At the HSE06 level, Cs4Si4Te3Se7 (space group Cc) shows a calculated band gap E_g of 2.97 eV.

At the r2SCAN level, B2O3 (space group Aea2) shows a calculated band gap E_g of 9.19 eV. Experiment gives B2O3 (amorphous) an optical gap of 7.2 eV.